An O atom (of a hydroxyl; neighbours Ga at 1.91 Å (which has 5 O), Zn at 2.07 Å (5 O); H at 0.971 Å; 0.97 Å from the defect) at interstitial H (charge +1; as a hydroxyl; nearest metals Ga at 2.3 Å, Ga at 2.4 Å, Zn at 2.5 Å, Zn at 2.9 Å and Ga at 3.1 Å) in non-crystalline In–Ga–Zn oxide with [In]:[Ga]:[Zn] = 1:3:2 (1 eV broadening, energy scale calibrated to ZnO's measured peak) was studied in r2SCAN with half a core hole (remark: not checked against measurements; a learned potential made the glass; includes a lasting rearrangement of the glass), where its peak cross-section of the O K-edge absorption (1st of 3 peaks) equals 1.31 Mb, its peak cross-section of the O K-edge absorption (2nd of 3 peaks) equals 1.06 Mb and its peak cross-section of the O K-edge absorption (3rd of 3 peaks) equals 1.13 Mb. Within HISS, an O vacancy near the interface of amorphous Al2O3 on ZnO(11-20) (3.9 Å into the ZnO from interface 2, at a site bonded to 4 Zn) (remark: one site in one model; a metastable level in HSE06; the same calculation in HSE06 missed its lab check) is found to have a transition level above valence band of ZnO (+2/+1) of 2.55 eV and a transition level above valence band of ZnO (+1/0) of 2.06 eV. The Rh_{Nb} defect in NbSi2 (niobium disilicide) (No. 180) was studied in RPBE on r2SCAN geometries (remark: not checked against measurements), where its solution energy (against bulk Rh and bulk Nb) equals 0.92 eV. Within rev-vdW-DF2//r2SCAN+rVV10, the removal of one surface atom as SiF4(g) on initially bare Si0.5Ge0.5(100), with buckled dimers (p(2×2)), after adsorbing 6.5 F per nm² (1.23 nm² cell) (remark: not checked against measurements; a rebuilt layer, which a real surface needn't reach; an upper bound; one random arrangement of the alloy) is found to have a removal energy (at the easiest site found, with any ligands taken from the surface) of 1.69 eV. Within r2SCAN+rVV10//rev-vdW-DF2, the reaction CH3N* → CH3* + N* on Mo/Si-terminated tetragonal MoSi2(110) (remark: the same calculation in rev-vdW-DF2 missed its lab check) is found to have an activation barrier from the adsorbed reactant of 1.60 eV. O GB diffusion in fcc Ir (along the Σ3(112)[1-10] STGB) was studied in DFT (r2SCAN) (remark: this method missed its lab check), where its segregation energy from its most stable site in bulk Ir (negative if bound) equals -0.65 eV. Within HSE06 at r2SCAN's lattice, the (Ge_{Ga} + N_{i}) complex in GaN (gallium nitride) (charge +1, C1 but nearly Cs symmetry, local vibrational mode: the 3rd highest of 4, mostly of atoms other than the defect's N) (remark: may lie within the host's longitudinal optical band) is found to have a harmonic wavenumber of 769 cm-1. Sn diffusing along the (11-22)[1-100] STGB of hcp Ru was studied in DFT (r2SCAN) (remark: this method missed its lab check), where its activation energy including any defect formation (along [1-100]) equals 4.04 eV, its activation energy including any defect formation (along [11-2-3]) equals 3.63 eV, its activation energy in the easiest direction minus the bulk's equals -1.15 eV and its activation energy in the easiest direction minus the bulk's, plus the segregation energy equals -1.71 eV. Within hybrid DFT (HSE06), C on As's site next to a vacancy of As in zinc-blende GaAs (F-43m) (charge +1, spin 1/2, about Cs symmetry, nucleus: As with 4 Ga at 2.44 to 2.47 Å, 2.44 Å from the atom with the most spin) (remark: this charge is never the stable one; the isotropic part lacks core polarization; in a test radical the isotropic part was over 25% off the all-electron value) is found to have a principal ⁷⁵As hyperfine value (smallest in size) of 9.86 MHz, a principal ⁷⁵As hyperfine value (middle in size) of 13.2 MHz and a principal ⁷⁵As hyperfine value (largest in size) of 54.1 MHz. Within DFT (r2SCAN), an O atom (bonded to 1 In and 2 Ga at 1.80 to 2.09 Å) in amorphous In-Ga oxide (In:Ga = 3:1) (defect-free, quenched sample 7) (remark: such values missed their lab check; a learned potential made the glass) is found to have a quadrupole coupling C_Q of ¹⁷O of 3.89 MHz and a field-gradient asymmetry η of 0.70. An O atom (bonded to 1 In and 2 Ga; 3.93 Å from the defect) at interstitial H (charge -1; as a hydroxyl; nearest metals Ga at 2.5 Å, Ga at 2.6 Å, In at 2.8 Å, Ga at 2.8 Å and Ga at 3.6 Å) in non-crystalline In–Ga–Zn oxide with [In]:[Ga]:[Zn] = 1:4:1 was studied in DFT (r2SCAN) (remark: not checked against measurements; a learned potential made the glass; metals trap two of the electrons, and in HSE06 such forms are almost never as stable as charge +1; without the cell's charged background, about 0.2 eV higher per unit of positive charge; with the core hole its sign may differ), where its initial-state O 1s binding-energy shift (relative to its element's mean in the defect-free film) equals -0.18 eV and its initial-state O 1s binding-energy shift (relative to the same atom without the defect) equals 0.00 eV. Within r2SCAN+rVV10, the Co_{Cd} defect in ordered Mg0.75Cd0.25Te (No. 215) (an ordered alloy) is found to have a unpaired electrons (charge +1) of 4, a unpaired electrons (charge 0) of 3, a unpaired electrons (charge -1) of 2, a local moment on the Co atom (charge +1, in its PAW sphere) of 2.52 μB, a local moment on the Co atom (charge 0, in its PAW sphere) of 2.42 μB and a local moment on the Co atom (charge -1, in its PAW sphere) of 1.87 μB.